{"compound": "MnPd9Au2", "space_group": "No. 123", "system": "Au-site Ag, 1 in 4", "method": "DFT (LDA)", "remark": "doubtful", "net spin magnetic moment per cell [Bohr magnetons]": 9.818}
{"compound": "ilmenite-type MgTiO3", "system": "Mg-site Cr, 1 in 14", "method": "DFT (r2SCAN)", "net spin magnetic moment per cell [Bohr magnetons]": 4, "max. atomic spin moment ms [Bohr magnetons]": 2.821}
{"compound": "MgCdZn4Te6", "space_group": "No. 1", "system": "neutral H interstitial, 36-atom cell", "method": "DFT (r2SCAN)", "net spin magnetic moment per cell [Bohr magnetons]": 1, "max. atomic spin moment ms [Bohr magnetons]": 0.142}
{"compound": "Cs2MnSnTe4", "space_group": "No. 2", "system": "Mn-site Bi, 1 in 4", "method": "mBEEF", "net spin magnetic moment per cell [Bohr magnetons]": 14, "max. atomic spin moment ms [Bohr magnetons]": 4.415}
{"compound": "Sr2SnO4", "space_group": "No. 64", "system": "Sn-site Sc, 16.7% Sc", "method": "DFT (r2SCAN)", "net spin magnetic moment per cell [Bohr magnetons]": 1, "max. atomic spin moment ms [Bohr magnetons]": 0.243}
{"compound": "MgLa2GeO6", "space_group": "No. 148", "system": "Ge-site Cu, 1 in 4", "method": "DFT-PBEsol", "net spin magnetic moment per cell [Bohr magnetons]": 1, "max. atomic spin moment ms [Bohr magnetons]": 0.460}
{"compound": "3C-SiC", "space_group": "No. 216", "system": "Si-site Cd, 1 in 27", "method": "PBEsol+D3(BJ)", "remark": "doubtful: the moment doesn't fit the electron count, so bands are partly filled on this k-mesh", "net spin magnetic moment per cell [Bohr magnetons]": 1.184, "max. atomic spin moment ms [Bohr magnetons]": 0.076}
{"compound": "CdIn2O4", "space_group": "No. 141", "system": "Cd-site Tl, 1 in 4", "method": "OFR2", "remark": "doubtful", "net spin magnetic moment per cell [Bohr magnetons]": 0.109, "max. atomic spin moment ms [Bohr magnetons]": 0.027}
{"compound": "orthorhombic FeSi2", "system": "Fe-site Nb (site 2 of 2), 1 in 16", "method": "DFT-PBEsol", "net spin magnetic moment per cell [Bohr magnetons]": 0.998, "max. atomic spin moment ms [Bohr magnetons]": 0.317}
{"compound": "Cd3Hg2Se4Te", "space_group": "P1", "system": "Cu substituting for Hg (next to 2 Se and 2 Te), 1 in 6", "method": "vdW-DF", "remark": "doubtful", "net spin magnetic moment per cell [Bohr magnetons]": 0.236, "max. atomic spin moment ms [Bohr magnetons]": 0.059}
{"compound": "M'-YTaO4", "system": "Ta-site Ir, 1 in 4", "method": "TM", "net spin magnetic moment per cell [Bohr magnetons]": 2, "max. atomic spin moment ms [Bohr magnetons]": 1.097}
{"compound": "Ag2SiS3", "space_group": "No. 36", "system": "Si-site Fe, 1 in 6", "method": "DFT (LDA)", "remark": "doubtful: the moment doesn't fit the electron count, so bands are partly filled on this k-mesh", "net spin magnetic moment per cell [Bohr magnetons]": 4.334, "max. atomic spin moment ms [Bohr magnetons]": 3.336}
{"compound": "VFe4Al3", "space_group": "No. 123", "system": "Al-site Sn (site 2 of 2), 1 in 12", "method": "DFT (r2SCAN)", "remark": "doubtful", "net spin magnetic moment per cell [Bohr magnetons]": 6.383}
{"compound": "CuZn2P2O8", "space_group": "P-1", "system": "Ga substituting for Zn, 1 in 4", "method": "DFT-PBEsol", "net spin magnetic moment per cell [Bohr magnetons]": 1, "max. atomic spin moment ms [Bohr magnetons]": 0.385}
{"compound": "Pt7Ni", "space_group": "Fm-3m", "system": "Co substituting for Ni, 1 in 4", "method": "r2SCAN+rVV10", "remark": "doubtful", "net spin magnetic moment per cell [Bohr magnetons]": 11.54}
{"compound": "B4N3P", "space_group": "No. 38", "system": "neutral B-site vacancy (next to 2 N), 64-atom cell", "method": "DFT (r2SCAN)", "remark": "doubtful", "net spin magnetic moment per cell [Bohr magnetons]": 0.332, "max. atomic spin moment ms [Bohr magnetons]": 0.020}
{"compound": "SiP", "space_group": "No. 164", "system": "neutral P-site vacancy, 36-atom cell", "method": "DSH", "remark": "doubtful", "net spin magnetic moment per cell [Bohr magnetons]": 0.250, "max. atomic spin moment ms [Bohr magnetons]": 0.012}
{"compound": "SnSb2Te4", "space_group": "No. 166", "system": "Sb-site Mo, 1 in 8", "method": "HLE16", "net spin magnetic moment per cell [Bohr magnetons]": 2.994, "max. atomic spin moment ms [Bohr magnetons]": 3.110}
{"compound": "Mg5MnS6", "space_group": "No. 12", "system": "neutral Mg-site vacancy (site 2 of 3), 36-atom cell", "method": "SCAN+rVV10", "net spin magnetic moment per cell [Bohr magnetons]": 13, "max. atomic spin moment ms [Bohr magnetons]": 4.429}
{"compound": "Bi2S3O12", "space_group": "No. 15", "system": "Bi-site Ge, 1 in 4", "method": "DFT (r2SCAN)", "net spin magnetic moment per cell [Bohr magnetons]": 1}
{"compound": "ZnGa2S4", "space_group": "No. 111", "system": "S-site P, 1 in 16", "method": "DFT-PBEsol", "net spin magnetic moment per cell [Bohr magnetons]": 1, "max. atomic spin moment ms [Bohr magnetons]": 0.396}
{"compound": "chalcopyrite CuAlS2", "system": "Al-site Se, 1 in 8", "method": "DFT (r2SCAN)", "remark": "doubtful", "net spin magnetic moment per cell [Bohr magnetons]": 0.996}
{"compound": "Ca5P3H", "space_group": "No. 193", "system": "neutral H-site vacancy, 36-atom cell", "method": "DFT (LDA)", "net spin magnetic moment per cell [Bohr magnetons]": 0.923, "max. atomic spin moment ms [Bohr magnetons]": 0.058}
{"compound": "Ni3Si", "space_group": "No. 221", "system": "Si-site Pd, 1 in 8", "method": "DFT (r2SCAN)", "remark": "doubtful: two programs disagree under PBEsol", "net spin magnetic moment per cell [Bohr magnetons]": 3.947}